Simulation summary

According to HLE17, a two-dimensional structure of trigonal Mo1 Pt1 S6 Sn1 (space group P312) (3-layer) (remark: doubtful: the gap is so narrow that the bands may be crossed or inverted) has a calculated band gap of 0.14 eV.